{"compound": "low-density a-InGaZnO₄ model with ρ = 5.53 g·cm⁻³", "system": "O atom (of a hydroxyl; neighbours Ga at 1.92 Å (which has 4 O), Zn at 1.96 Å (4 O), Zn at 2.39 Å (5 O); H at 0.974 Å; 0.97 Å from the defect) at interstitial H (charge +1; as a hydroxyl; nearest metals Zn at 2.3 Å, Ga at 2.4 Å, Zn at 2.8 Å, Zn at 2.9 Å and Zn at 3.1 Å)", "method": "LAK on r2SCAN geometries", "remark": "such values missed their lab check; a learned potential made the glass; the sign means little, as η is near 1", "oxygen-17 quadrupolar coupling C_Q [MHz]": -6.55, "electric-field-gradient (EFG) asymmetry η": 0.79}